Calculated properties

formula  space group  case  theory  result
Ca2Lu3Zn2N5  I4/mmm  -  r2SCAN  ρ_calc 7.87 g/cm³; ΔE vs. competing phases 90 meV per atom; energy of cohesion 4.98 eV/atom; N(EF) 0.27 per eV per atom
Mg2AlSbN4(110) surface  I-4  -  r2SCAN  E_vac − E_VBM 3.87 eV
cubic perovskite RbBiO3  -  -  optB88-vdW  E_f -1.26 eV/atom
AgHg2GaTe4  Pmn21  temperature: 300  r2SCAN+rVV10  κL,c(300 K) from DFT (r2SCAN) + phonon BTE 0.47 W/(m·K)